Calculated properties

formula & case & theory & remark & result \\
\hline
reaction Ti(CH3)2Cp2* → Ti(CH3)2(Cp)* + (Cp)* on Si-terminated C54-TiSi2(111) precovered with 7.7 CH3 per nm² & supercell area of 1.82 nm² & r2SCAN+rVV10//rev-vdW-DF2 & the same calculation in rev-vdW-DF2 missed its lab check on clean surfaces' barriers; the surface itself rearranges; only an estimate, as no saddle converged & reaction barrier measured from the adsorbed reactant 2.69 eV; transition-state energy referenced to the vapor-phase reactant 2.06 eV \\
ferroelectric orthorhombic hafnium oxide & yttrium–yttrium complex (Y_Hf–Y_Hf), charge -1, spin 1/2, about C1 symmetry, nucleus: O with 2 Hf at 2.05 to 2.09 Å and 2 Y at 2.19 to 3.02 Å, 2.67 Å from the atom with the most spin & r2SCAN on HSE06 geometries & this charge is never the stable one; the electron may be partly the host's own; in a test radical the isotropic part was over 25% off the all-electron value & ¹⁷O A_iso -13.1 MHz; ¹⁷O dipolar hyperfine coupling T (A∥ = a_iso + 2T) -12.2 MHz \\
amorphous In-Ga oxide (In:Ga = 1:2) & Ga atom (bonded to 4 O; 3.39 Å from the defect) at interstitial H (charge -1; as a hydroxyl; nearest metals Ga at 2.5 Å, Ga at 2.6 Å, In at 2.6 Å, Ga at 2.8 Å and In at 2.8 Å) & LAK on r2SCAN geometries & such values missed their lab check; a learned potential made the glass; metals trap two of the electrons, and in HSE06 such forms are almost never as stable as charge +1; includes a lasting rearrangement of the glass & ⁷¹Ga quadrupole coupling C_Q (eQV_zz/h) -8.9 MHz \\
atomic H on the Pd(111) surface & the most weakly bound atom of an adsorbed layer of 10.1 H atoms/nm² (6 per cell), with the others left on the surface, most stable site & rev-vdW-DF2 & - & h_H above the clean-surface top atomic plane 0.90 Å; H–Pd nearest-neighbour distance 1.81 Å; distance d_H–H to the nearest neighbouring H of the overlayer 2.76 Å; Bader charge on H -0.06 e \\